{"formula": "AuAg₅", "sg": "P6̄2m", "xc": "HSE06 hybrid DFT", "calculated band gap [eV]": 0.00}
{"formula": "Sr₃Pd₂As₃(110)", "sg": "Cmcm", "case": "film thickness 8.1 Å", "xc": "HSE06 hybrid DFT", "remark": "doubtful: the gap is so narrow that the bands may be crossed or inverted", "calculated band gap [eV]": 0.07}
{"formula": "Mg₃La₄Y(110)", "sg": "P4/mmm", "case": "film thickness 5.4 Å", "xc": "HSEsol", "calculated band gap [eV]": 0.00}
{"formula": "TiVAl₂", "case": "thin (100)-oriented layer, ~8 Å thick ({110} of the parent tetragonal lattice), outermost Al replaced by Tl", "xc": "r2SCAN meta-GGA", "remark": "doubtful", "calculated band gap [eV]": 0.00}
{"formula": "SrMgCl₄", "sg": "Cmmm", "xc": "HSE06 hybrid DFT", "calculated band gap [eV]": 5.75}
{"formula": "PdCu₃(100)", "sg": "I4/mmm", "case": "film thickness 5.5 Å", "xc": "HSE06 hybrid DFT", "calculated band gap [eV]": 0.00, "observed": "bulk PdCu3 (Fm-3m): band gap 0 eV (a metal, no gap)"}
{"formula": "Tl₃SbAs₂Te₆", "sg": "C2/m", "xc": "Hartree-Fock", "calculated band gap [eV]": 4.40}
{"formula": "ordered AlP₀.₆Sb₀.₄(100)", "sg": "Imm2", "case": "film thickness 8.1 Å", "xc": "HISS", "calculated band gap [eV]": 2.05}